Calculated properties

[WC] tetragonal Cl4Cs2Pt (P4/mmm), Ga replacing Pt (GaPt), 1 in 4: net spin magnetic moment per cell = 1 μ_B, largest local spin magnetic moment μ_spin = 0.272 μ_B
[PBEsol] rhombohedral CrIn2O6Sc (R3), Sn replacing In (SnIn) (site 2 of 2), 1 in 8: net spin magnetic moment per cell = 11.07 μ_B, largest local spin magnetic moment μ_spin = 2.478 μ_B
[PBEsol] tetragonal AgInSnTe4 (I-4), Nb replacing Sn (NbSn), 1 in 5: net spin magnetic moment per cell = 1 μ_B, largest local spin magnetic moment μ_spin = 0.573 μ_B
[r²SCAN] triclinic CsHSe (P-1), neutral H self-interstitial (H_i), 36-atom cell: net spin magnetic moment per cell = 1 μ_B, largest local spin magnetic moment μ_spin = 0.576 μ_B
[r²SCAN] cubic Co2GaIr (F-43m), Mn replacing Co (MnCo) (next to 4 Co and 4 Ir), 1 in 16 (remark: doubtful): net spin magnetic moment per cell = 31.05 μ_B
[PBEsol0] triclinic ordered In0.875Ga0.125As0.125Sb0.875 (P1), neutral In monovacancy (VIn) (site 5 of 7), 48-atom cell (remark: doubtful): net spin magnetic moment per cell = 0.000 μ_B, largest local spin magnetic moment μ_spin = 0.027 μ_B
[LAK] trigonal H6K2NaRh (P-3m1), neutral K monovacancy (VK), 30-atom cell: net spin magnetic moment per cell = 1 μ_B, largest local spin magnetic moment μ_spin = 0.196 μ_B
[SOGGA] monoclinic Ba2LaNbO6 (C2/m), P replacing O (PO) (5-fold site), 1 in 24: net spin magnetic moment per cell = 1.001 μ_B, largest local spin magnetic moment μ_spin = 0.300 μ_B
[WC] rhombohedral Ag3NO3Se (R3c), Sn replacing Se (SnSe), 1 in 4: net spin magnetic moment per cell = 1.907 μ_B, largest local spin magnetic moment μ_spin = 0.222 μ_B
[HSE06] bixbyite In2O3 (Ia-3), Sr substituting for In (site 2 of 2), 1 in 16: net spin magnetic moment per cell = 1 μ_B
[PBEsol] orthorhombic InLiMgO3 (Imm2), N replacing O (NO) (site 3 of 3), 1 in 15: net spin magnetic moment per cell = 0.998 μ_B, largest local spin magnetic moment μ_spin = 0.506 μ_B
[r²SCAN] rhombohedral Cd7STe6 (R3m), Al replacing Cd (AlCd) (site 5 of 7), 1 in 21 (remark: doubtful): net spin magnetic moment per cell = 0.464 μ_B, largest local spin magnetic moment μ_spin = 0.034 μ_B
[PBEsol] post-perovskite MgO3Si, Ni replacing Mg (NiMg), 1 in 10: net spin magnetic moment per cell = 2 μ_B, largest local spin magnetic moment μ_spin = 1.505 μ_B
[r2SCAN+D3(BJ)-ATM] monoclinic Al4O7Sr (C2/c), Hf replacing Sr (HfSr), 1 in 4 (remark: doubtful: the moment doesn't fit the electron count, so bands are partly filled on this k-mesh): net spin magnetic moment per cell = 0.937 μ_B, largest local spin magnetic moment μ_spin = 0.406 μ_B
[PBEsol] HfTi3O8 (Immm), neutral O vacancy (site 2 of 3), 36-atom cell (remark: doubtful: the moment doesn't fit the electron count, so bands are partly filled on this k-mesh): net spin magnetic moment per cell = 1.334 μ_B, largest local spin magnetic moment μ_spin = 0.164 μ_B
[r2SCAN+D3(BJ)] InGa2AlSe4 (P3m1), Pb substituting for Al (next to 1 In and 3 Se), 1 in 6 (remark: doubtful): net spin magnetic moment per cell = 0.125 μ_B, largest local spin magnetic moment μ_spin = 0.017 μ_B